Compound & Space group & Method & C44 [GPa] & Polycrystalline Poisson's ratio ν (Hill average) & Isotropic aggregate V_P [km/s] & Transverse wave speed c_T in a polycrystalline solid [km/s] & Debye temperature Θ_D from the average sound velocity [K] \\
\hline
BiRuO3 & #161 & MACE-MPA-0 (machine-learned potential) & 48.19 & 0.366 & 4.297 & 1.977 & 283.6 \\
InLiO & #123 & SevenNet-0 (machine-learned potential) & 18.58 & 0.298 & 4.258 & 2.285 & 316.2 \\